Computed values

Crystal & Symmetry & Method & Result \\
\hline
VNiGe & P2$_{1}$/m & r2SCAN & mean atoms-in-molecules (AIM) basin volume for V 10.8 Å³; mean atoms-in-molecules (AIM) basin volume for Ni 12.5 Å³; mean atoms-in-molecules (AIM) basin volume for Ge 16.1 Å³ \\
Gd(SH)S & P21/m & r2SCAN & mean atoms-in-molecules (AIM) basin volume for Gd 16.9 Å³; mean atoms-in-molecules (AIM) basin volume for H 6.0 Å³; mean atoms-in-molecules (AIM) basin volume for S 28.0 Å³ \\
NbRhCuIn & F-43m & r2SCAN & mean atoms-in-molecules (AIM) basin volume for Nb 14.4 Å³; mean atoms-in-molecules (AIM) basin volume for Rh 19.1 Å³; mean atoms-in-molecules (AIM) basin volume for Cu 13.4 Å³; mean atoms-in-molecules (AIM) basin volume for In 16.2 Å³ \\
ScTa(PO4)2(SO4) & Cc & r2SCAN & mean atoms-in-molecules (AIM) basin volume for Sc 8.2 Å³; mean atoms-in-molecules (AIM) basin volume for Ta 9.1 Å³; mean atoms-in-molecules (AIM) basin volume for P 2.8 Å³; mean atoms-in-molecules (AIM) basin volume for S 3.4 Å³; mean atoms-in-molecules (AIM) basin volume for O 16.6 Å³ \\
BiFeO$_{3}$ & R$\bar{3}$ & r²SCAN+U & mean atoms-in-molecules (AIM) basin volume for Bi 25.8 Å³; mean atoms-in-molecules (AIM) basin volume for Fe 7.5 Å³; mean atoms-in-molecules (AIM) basin volume for O 14.6 Å³ \\
BaSr$_{2}$Re$_{2}$O$_{9}$ & R$\bar{3}$m & r2SCAN & mean atoms-in-molecules (AIM) basin volume for Ba 19.6 Å³; mean atoms-in-molecules (AIM) basin volume for Sr 16.3 Å³; mean atoms-in-molecules (AIM) basin volume for Re 9.4 Å³; mean atoms-in-molecules (AIM) basin volume for O 12.4 Å³ \\
TaV$_{2}$Rh & P4$_{2}$/mmc & r2SCAN & mean atoms-in-molecules (AIM) basin volume for Ta 15.0 Å³; mean atoms-in-molecules (AIM) basin volume for V 11.6 Å³; mean atoms-in-molecules (AIM) basin volume for Rh 20.8 Å³ \\
La$_{3}$B$_{4}$ & Immm & r2SCAN & mean atoms-in-molecules (AIM) basin volume for La 28.1 Å³; mean atoms-in-molecules (AIM) basin volume for B 13.4 Å³ \\
Ca$_{2}$YIn$_{2}$ & Pnma & r2SCAN & mean atoms-in-molecules (AIM) basin volume for Ca 16.7 Å³; mean atoms-in-molecules (AIM) basin volume for Y 20.6 Å³; mean atoms-in-molecules (AIM) basin volume for In 45.8 Å³ \\
Y$_{4}$GeAs$_{2}$ & I$\bar{4}$2d & r2SCAN & mean atoms-in-molecules (AIM) basin volume for Y 17.0 Å³; mean atoms-in-molecules (AIM) basin volume for Ge 34.3 Å³; mean atoms-in-molecules (AIM) basin volume for As 33.1 Å³ \\
Cu3GaTe4 & R3m & r²SCAN+rVV10 & mean atoms-in-molecules (AIM) basin volume for Cu 16.4 Å³; mean atoms-in-molecules (AIM) basin volume for Ga 18.8 Å³; mean atoms-in-molecules (AIM) basin volume for Te 34.5 Å³ \\
TaCu & Pmmn & r2SCAN & mean atoms-in-molecules (AIM) basin volume for Ta 16.2 Å³; mean atoms-in-molecules (AIM) basin volume for Cu 13.8 Å³ \\
Ca3UO6 & P21/c & r2SCAN & mean atoms-in-molecules (AIM) basin volume for Ca 12.0 Å³; mean atoms-in-molecules (AIM) basin volume for U 14.0 Å³; mean atoms-in-molecules (AIM) basin volume for O 15.2 Å³ \\
Ca$_{2}$Fe$_{3}$Al$_{9}$ & C2/c & r2SCAN & mean atoms-in-molecules (AIM) basin volume for Ca 13.2 Å³; mean atoms-in-molecules (AIM) basin volume for Fe 25.2 Å³; mean atoms-in-molecules (AIM) basin volume for Al 14.8 Å³ \\
LaGdZn$_{6}$Si$_{3}$ & P$\bar{6}$ & r2SCAN & mean atoms-in-molecules (AIM) basin volume for La 21.7 Å³; mean atoms-in-molecules (AIM) basin volume for Gd 18.3 Å³; mean atoms-in-molecules (AIM) basin volume for Zn 15.7 Å³; mean atoms-in-molecules (AIM) basin volume for Si 21.0 Å³ \\
YSc2Se4 & P2/m & r2SCAN & mean atoms-in-molecules (AIM) basin volume for Y 15.3 Å³; mean atoms-in-molecules (AIM) basin volume for Sc 11.0 Å³; mean atoms-in-molecules (AIM) basin volume for Se 33.3 Å³ \\
CaV$_{2}$TeO$_{8}$ & C2/m & r2SCAN & mean atoms-in-molecules (AIM) basin volume for Ca 12.4 Å³; mean atoms-in-molecules (AIM) basin volume for V 7.8 Å³; mean atoms-in-molecules (AIM) basin volume for Te 13.4 Å³; mean atoms-in-molecules (AIM) basin volume for O 16.9 Å³ \\
BaIr$_{4}$In$_{2}$Ge$_{4}$ & I$\bar{4}$2m & r2SCAN & mean atoms-in-molecules (AIM) basin volume for Ba 23.4 Å³; mean atoms-in-molecules (AIM) basin volume for Ir 21.7 Å³; mean atoms-in-molecules (AIM) basin volume for In 19.5 Å³; mean atoms-in-molecules (AIM) basin volume for Ge 16.7 Å³ \\
Ca$_{3}$O$_{2}$(AsO$_{4}$) & Cmc2$_{1}$ & r2SCAN & mean atoms-in-molecules (AIM) basin volume for Ca 12.1 Å³; mean atoms-in-molecules (AIM) basin volume for As 8.0 Å³; mean atoms-in-molecules (AIM) basin volume for O 16.2 Å³ \\
V$_{2}$Pd$_{3}$Pt$_{4}$ & C2/m & r2SCAN & mean atoms-in-molecules (AIM) basin volume for V 9.4 Å³; mean atoms-in-molecules (AIM) basin volume for Pd 14.7 Å³; mean atoms-in-molecules (AIM) basin volume for Pt 17.2 Å³ \\
BaAgP & I4$_{1}$md & r²SCAN+rVV10 & mean atoms-in-molecules (AIM) basin volume for Ba 26.3 Å³; mean atoms-in-molecules (AIM) basin volume for Ag 23.1 Å³; mean atoms-in-molecules (AIM) basin volume for P 27.6 Å³ \\
orthorhombic RbTiF4 & #63 & r²SCAN+U & mean atoms-in-molecules (AIM) basin volume for Rb 25.6 Å³; mean atoms-in-molecules (AIM) basin volume for Ti 8.1 Å³; mean atoms-in-molecules (AIM) basin volume for F 16.1 Å³ \\
SrY$_{2}$Ag$_{2}$Al$_{7}$ & R$\bar{3}$m & r2SCAN & mean atoms-in-molecules (AIM) basin volume for Sr 18.5 Å³; mean atoms-in-molecules (AIM) basin volume for Y 17.2 Å³; mean atoms-in-molecules (AIM) basin volume for Ag 24.8 Å³; mean atoms-in-molecules (AIM) basin volume for Al 19.8 Å³ \\
CuNiMnSe$_{4}$ & Imma & r2SCAN & mean atoms-in-molecules (AIM) basin volume for Cu 14.8 Å³; mean atoms-in-molecules (AIM) basin volume for Ni 10.8 Å³; mean atoms-in-molecules (AIM) basin volume for Mn 10.5 Å³; mean atoms-in-molecules (AIM) basin volume for Se 24.7 Å³ \\